With r²SCAN, we obtain for Si3Ge (P-4m2) with C on 1.04% of the Si sites (3.8×10²⁰ cm⁻³) (ordered alloy, periodic array of neutral dopants, site beside 4 Si, at the undoped r2SCAN lattice, site symmetry -42m) (remark: not checked against measurements; another form is close in energy, and other methods may prefer it) a lattice strain Δa/a0 normalised by the number of dopant atoms per unit volume of -8.16 Å3 and a theoretical change in Eg due only to the lattice strain from the dopants of -0.021 eV.